Computed values

## La3NiIn3Ge2(10-10) surface in No. 189, 19.4 Å film
MACE-MPA-0 (machine-learned potential) results
specific surface energy: 0.75 J m⁻²

## InAl2As3(010) surface in No. 9, 12.3 Å film
r2SCAN+D4 results
specific surface energy: 0.83 J m⁻²

## Nb6Cu7 in R-3m, (10-11) surface, 4.2 Å film
r2SCAN results
specific surface energy: 2.21 J m⁻²

## Cu7Al3(110) surface in No. 12, 14.3 Å film
HSE06 results
remark: doubtful: it includes the strain energy of another functional's geometry
specific surface energy: 1.55 J m⁻²

## La2ScAg in P4mm, (110) surface, 15.1 Å film
r2SCAN+SOC results
remark: doubtful: it includes the strain energy of another functional's geometry
specific surface energy: 0.80 J m⁻²

## RhTaO4(001) surface in No. 13, 10.2 Å film
r2SCAN results
specific surface energy: 1.81 J m⁻²

## Pb3O4(100) surface in No. 55, 13.6 Å film
SevenNet-l3i5 (machine-learned potential) results
specific surface energy: 0.23 J m⁻²

## La6Co2N(010) surface in No. 12, 3.8 Å film
PBEsol results
specific surface energy: 0.84 J m⁻²